gas-phase reaction IrCl(CO)2 → Ir(CO)2 + Cl / a collision-limit estimate on CCSD(T)//PBE0-D3(BJ) (remark: not checked against measurements; spin-orbit coupling is treated only roughly) / log10 of an upper bound on the high-pressure rate constant in s⁻¹ at 200 °C -25.5 / log10 of an upper bound on the high-pressure rate constant in s⁻¹ at 300 °C -18.3 / log10 of an upper bound on the high-pressure rate constant in s⁻¹ at 400 °C -13.2
N-terminated ε-TaN(101̄1) covered with atomic oxygen, surface cell area 1.12 nm² / rev-vdW-DF2 (remark: the surface itself rearranges; at best metastable in rev-vdW-DF2; may be far too high, as forms that rebuild the surface were set aside) / surface work function at 21.4 adsorbates/nm² 6.40 eV / mean Bader partial charge summed over each adsorbate, at 21.4 adsorbates per square nanometer -0.94 e
gaseous SiHI2⁺, singlet, cation of: diiodosilyl radical / ωB97X-D3(BJ) / energy of zero-point vibrations 0.284 eV
the gas-phase dissociation Se(SiH3)Cl → Se(SiH3) + Cl / PBE0-D3(BJ)//ωB97X-D3(BJ) (remark: not checked against measurements) / bond dissociation energy at 0 K 2.57 eV